Calculated properties

r2SCAN+rVV10 gives the reaction Si-H* + BCl3 → Si-Cl* + BHCl2 on Si(100)-(2×1), with one H on each dimer atom (1.18 nm² cell) (remark: not checked against measurements) a reaction energy (from the separated reactants to the adsorbed products) of -0.30 eV, a reaction energy (from the separated reactants to the separated products) of -0.21 eV and a desorption energy of the gaseous product of 0.09 eV.
PW6B95-D3(BJ)//ωB97X-D3(BJ) gives the homogeneous gas reaction in which MoCl$_{4}$ oxidatively adds H$_{2}$O to afford MoH(OH)Cl$_{4}$ (remark: the same calculation in ωB97M-V missed its lab check on activation energies) an activation enthalpy at 298 K (from separated reactants, triplet path) of 273.6 kJ/mol.
unimolecular rate theory on CCSD(T)//PBE0-D3(BJ) gives gaseous WO2Cl (10 Pa in 100 Pa of N2) (remark: the same calculation in ωB97M-V missed its lab check on main-group rates) a log10 of an upper bound on the total one-step unimolecular decomposition rate in s⁻¹ (100 °C) of -48.7, a log10 of an upper bound on the total one-step unimolecular decomposition rate in s⁻¹ (200 °C) of -35.7, a log10 of an upper bound on the total one-step unimolecular decomposition rate in s⁻¹ (300 °C) of -27.3 and a log10 of an upper bound on the total one-step unimolecular decomposition rate in s⁻¹ (400 °C) of -21.5.
B2GP-PLYP-D3(BJ)//ωB97X-D3(BJ) predicts that the reaction IrClBr$_{3}$(g) → IrBr$_{3}$(g) + Cl(g) (remark: not checked against measurements; a ground state's spin is unsure) has a bond dissociation energy at 0 K of 2.40 eV.
B3LYP-D4/C-PCM with 12 explicit outer waters predicts that [CuF$_{2}$(OH)(H$_{2}$O)$_{2}$]⁻ in aqueous solution (square pyramidal, doublet) has a mean bond length from Cu to F of 1.965 Å, a mean bond length from Cu to hydroxide of 1.928 Å, a mean bond length from Cu to water of 2.194 Å, a number of hydrogen bonds donated to the outer waters of 5 and a number of hydrogen bonds accepted from the outer waters of 7.
HSE06 gives Re on Hf's site in monoclinic HfO2 [P21/c] (in its lowest form at each charge) (remark: not checked against measurements) a relaxation volume (charge -1, Fermi level at the valence band top) of 1.4 Å³ and a relaxation volume (charge -1, Fermi level at the conduction band bottom) of 1.4 Å³.
HSE06 ΔSCF predicts that an N atom (bonded to 3 Si at 1.70 to 1.79 Å; 3.4 Å from the defect's centre; 3.7 Å into the amorphous Si3N4 from the interface) at a Si dangling bond (backed by two N and one O) (charge 0; spin moment 1 μB; 0.7 Å into the amorphous Si3N4 from the interface) in a stack of SiO$_{2}$-on-Si$_{3}$N$_{4}$ structure (remark: atoms' shifts narrowly missed their lab check; one small model of the interface; the mean of any spin-split line) has a core-level N 1s binding-energy shift (relative to the same atom without the defect) of 0.00 eV.
r2SCAN predicts that Sn at the Cu/β-Si$_{3}$N$_{4}$ coincidence phase boundary, (111) plane of Cu against (0001) plane of β-Si$_{3}$N$_{4}$ (one solute atom per 0.50 nm², matched at 9:1 surface cells, rotated by 0°, Si3N4 strained by -0.3% and -0.3%) (remark: this method missed its lab check; an idealized interface, with no sites tried inside the Si3N4; the conductor would break within itself first; the fracture surfaces are metastable; includes a transfer of charge that parted faces wouldn't have) has a Rice-Wang change in the work of separation per solute atom (negative if embrittling) (solute on the Si3N4 fracture surface) of -0.71 eV and a change in the work of separation per area (solute on the Si3N4 fracture surface) of -0.23 J/m².
PBEsol ΔSCF on r2SCAN+rVV10 geometries gives a Cl atom (in Cl3Hf; bonded to Hf, and to Ga of the surface; one of 2 alike) of the adsorbed product of the step HfCl4 → HfCl3* + Cl* on clean β-Ga$_{2}$O$_{3}$(010) slab (coverage 0.73 per nm²) (remark: not checked against measurements; the surface is metastable, as it has a lower form; the product may have lower forms) a core-level Cl 2p3/2 binding-energy shift (relative to Cl bonded to Hf in gaseous HfCl4) of -0.86 eV.
RPBE on rescaled PBEsol geometries gives the (132) surface of NiSi2 (fluorite structure, unreconstructed, terrace ending in a whole Si-Ni-Si layer, vicinal to (111), third lowest-energy edge termination in PBEsol at midway chemical potentials, whose least coordinated atom is Ni with 4 neighbours, with 1 fewer Si atom per period than the crystal and its terraces would have) (remark: not checked against measurements) a surface energy (chemical potentials midway between the pure elements' limits) of 1.10 J/m².
HSE06 gives Y substituting for Cu (Y$_{Cu}$) in Cu$_{2}$O [Pn$\bar{3}$m] (remark: a further charge may be stable) a highest stable charge of 2 e and a lowest stable charge of 0.00 e.
RPBE//r2SCAN+rVV10 predicts that the reaction 1/2 F2(g) → F(surface) on clean Al(100) surface after uptake of 9.4 F atoms/nm² (1.27 nm² cell) (remark: r2SCAN+rVV10 missed its lab check; a rebuilt layer, which a real surface needn't reach) has a mean reaction energy (from zero up to this coverage) of -4.21 eV and a mean reaction energy (from 6.3 per nm² up to this coverage) of -4.26 eV.
ωB97X-D3(BJ) gives gaseous P(NMe2)⁺ (doublet, cation of: (dimethylamido)phosphorus) a Hirshfeld charge on the P atom of 0.55 e, a Hirshfeld charge on the dimethylamido ligand of 0.45 e, a Hirshfeld spin population on the P atom of 0.91 and a Hirshfeld spin population on the dimethylamido ligand of 0.09.
RPBE//rev-vdW-DF2 predicts that CH$_{2}$CH* + O* -> C$_{2}$H$_{2}$* + OH* on Ni (111) (remark: not checked against measurements) has a reaction energy (each species adsorbed separately) of -0.35 eV.
r2SCAN-D4//PBE0-D3(BJ) gives the gas-phase reaction AlMe2(OSiMe3) → AlMe2 + OSiMe3 (remark: not checked against measurements) a bond dissociation enthalpy at 298 K of 541.6 kJ/mol.
HSE06 gives O vacancy in monoclinic ZrO$_{2}$(010) stack with TiN(001) electrodes and 5.5 extra O per nm² (4.2 Å from the electrode's outer plane at interface 2, in the monoclinic ZrO2, at a site bonded to 3 Zr, 9.2×10¹³ per cm²) (remark: one site in one model; only its sign was checked against measurements) a shift of the electron barrier (positive if the effective work function rises) of -0.34 eV.